Calculated properties

| formula | space group | functional | remark | K/G | P-wave velocity VP [km s⁻¹] | sound velocity vT (shear mode) [km s⁻¹] | mean sound velocity vm [km s⁻¹] | Debye temperature θD [K] | minimum lattice thermal conductivity κ_min [W/m·K] |
|---|---|---|---|---|---|---|---|---|---|
| Zr4InC2 | R-3m | DFT-r2SCAN | metallic, and in good metals electrons carry most of the heat | 1.72 | 5.81 | 3.33 | 3.70 | 420 | 1.0 |